Computed values

formula & system & theory & remark & result \\
\hline
non-crystalline Ga-Zn oxide of metal composition Ga:Zn = 5:1 & Ga atom (bonded to 5 O; 3.96 Å from the defect) at an O vacancy (charge 0; the missing O was bonded to 3 Ga; nearest metals Ga at 1.2 Å, Ga at 1.7 Å, Ga at 2.6 Å, Ga at 3.1 Å and Ga at 3.1 Å) & HSE06 on r2SCAN geometries & such values missed their lab check; a learned potential made the glass; includes a lasting rearrangement of the glass & quadrupole coupling C_Q of ⁷¹Ga -19.3 MHz \\
amorphous-phase Ga$_2$O$_3$ & Ga atom (bonded to 5 O; 3.82 Å from the defect) at interstitial H (charge -1; as a hydroxyl; nearest metals Ga at 2.4 Å, Ga at 2.4 Å, Ga at 2.5 Å, Ga at 3.0 Å and Ga at 3.2 Å) & r2SCAN & such values missed their lab check; a learned potential made the glass; metals trap two of the electrons & quadrupole coupling C_Q of ⁷¹Ga 21.7 MHz; field-gradient asymmetry η 0.82 \\
non-crystalline In-Ga oxide of metal composition In:Ga = 1:2 & Ga atom (bonded to 5 O at 1.84 to 2.17 Å), defect-free, melt-quenched sample 6 & HSE06 on r2SCAN geometries & such values missed their lab check; a learned potential made the glass & quadrupole coupling C_Q of ⁷¹Ga -12.5 MHz \\
non-crystalline In-Ga oxide of metal composition In:Ga = 1:5 & Ga atom (bonded to 5 O; 3.14 Å from the defect) at interstitial H (charge +1; as a hydroxyl; nearest metals Ga at 2.4 Å, Ga at 2.6 Å, Ga at 2.7 Å, In at 2.8 Å and In at 2.9 Å) & LAK on r2SCAN geometries & such values missed their lab check; a learned potential made the glass & quadrupole coupling C_Q of ⁷¹Ga -9.8 MHz \\
amorphous Ga-Zn oxide (Ga:Zn = 2:1) & Ga atom (neighbours O at 1.83, 1.85 and 1.95 Å; H at 1.52 Å; nearest metal Ga at 2.72 Å; 1.52 Å from the defect) at an O vacancy holding one H (charge -1; as H on metal; the missing O was bonded to 3 Ga; nearest metals Ga at 1.6 Å, Ga at 1.7 Å, Ga at 2.2 Å, Zn at 3.3 Å and Ga at 3.5 Å) & LAK on r2SCAN geometries & such values missed their lab check; a learned potential made the glass; metals trap two of the electrons & quadrupole coupling C_Q of ⁷¹Ga -34.1 MHz; field-gradient asymmetry η 0.81 \\
non-crystalline Ga-Zn oxide of metal composition Ga:Zn = 1:1 & Ga atom (bonded to 4 O; 3.76 Å from the defect) at interstitial H (charge -1; as a hydroxyl; nearest metals Zn at 2.4 Å, Zn at 2.4 Å, Zn at 2.6 Å, Zn at 2.7 Å and Zn at 3.2 Å) & LAK on r2SCAN geometries & such values missed their lab check; a learned potential made the glass; metals trap two of the electrons; includes a lasting rearrangement of the glass & quadrupole coupling C_Q of ⁷¹Ga 26.8 MHz \\
amorphous indium gallium zinc oxide with an atomic ratio of In:Ga:Zn = 1:4:1 & Ga atom (bonded to 5 O at 1.91 to 2.04 Å), defect-free, melt-quenched sample 5 & r2SCAN & such values missed their lab check; a learned potential made the glass & quadrupole coupling C_Q of ⁷¹Ga -11.4 MHz; field-gradient asymmetry η 0.87 \\